Simulation summary

* adatom-reconstructed clean Si(111)-2×2, neutral Al atom on Si's site, lateral cell area of 1.54 nm²: r2SCAN+rVV10 (remark: the reference has a trapped carrier, so it depends on that one's depth) mean length of the Al atom's bonds to the host (in an adatom's place) 2.54 Å, mean length of the Al atom's bonds to the host (in the top atomic layer (a site that bears an adatom)) 2.51 Å, mean length of the Al atom's bonds to the host (in the top atomic layer (a threefold site)) 2.37 Å, mean distance from Al in the second atomic layer to its bonded host neighbours 2.45 Å, d_mean of the Al–host bonds, Al in the 3rd atomic layer 2.45 Å, mean Al-host bond distance (Al in the 6th atomic layer) 2.42 Å